r2SCAN ΔSCF on r2SCAN+rVV10 geometries predicts that a C atom (in C5H7O2; bonded to O and 2 C; one of 2 alike) of reacted acetylacetone (enol) (split into C5H7O2 (on Hf) and H (on O)) on hydroxylated (-111) facet of m-HfO2 bearing 2.3 terminal and 2.3 bridging OH groups plus 2.3 adsorbed H2O per nm² (coverage 0.76 per nm²) (remark: not checked against measurements; other products may be lower) has a core-electron binding-energy shift of C 1s relative to C bonded to O and 2 C in Hacac vapour, C–O 1.25 Å, C–C 1.43 to 1.50 Å of -1.03 eV, an initial-state part of the C 1s shift (relative to C bonded to O and 2 C in gaseous Hacac, C-O 1.25 Å, C-C 1.43 to 1.50 Å) of 0.20 eV and a final-state (screening) part of the C 1s shift (relative to C bonded to O and 2 C in gaseous Hacac, C-O 1.25 Å, C-C 1.43 to 1.50 Å) of -1.23 eV. r2SCAN ΔSCF on HSE06 geometries gives a C atom (bonded to 1 N at 1.57 Å and 3 Si at 1.90 to 1.94 Å; bonded to the added N; 1.4 Å into the 4H-SiC from the interface at the Si face (0001) of 4H-SiC) at a Si dangling bond (backed by three C) with N in place of the Si (charge 0; 1.1 Å into the 4H-SiC from the interface at the Si face (0001) of 4H-SiC) in a stack of SiO2 on the {0001} faces of 4H-SiC (remark: atoms' shifts narrowly missed their lab check; one small model of the interface) a C 1s core-level shift relative to the mean binding energy inside defect-free 4H-SiC of 1.27 eV. r2SCAN ΔSCF gives the (Mg_Zr + C_O) complex in monoclinic ZrO2 [P2_1/c] (charge -2, on the O site with 3 Zr at 2.05 to 2.16 Å, atom: C with 1 O at 1.54 Å and 3 Zr at 2.17 to 2.34 Å, part of the defect) (remark: such values missed their lab check; less sure, as charge may have moved towards the hole) a C 1s core-level shift with respect to the carbon interstitial in the +4 charge state of -9.96 eV and a final-state relaxation contribution to the C 1s BE shift (reference: C interstitial at charge +4) of -1.47 eV. PBEsol ΔSCF on r2SCAN+rVV10 geometries gives a C atom (in a molecule with no bond to the surface; bonded to 3 H and N; one of 10 alike) of intact adsorbed Ta(NMe2)5 on Si3N4(0001) (β phase, NH2: 6.0 nm⁻², NH: 6.0 nm⁻²) (coverage 0.67 per nm²) (remark: not checked against measurements) a C 1s core-level shift vs. C bonded to 3 H and N in gas-phase Ta(NMe2)5 of -0.75 eV.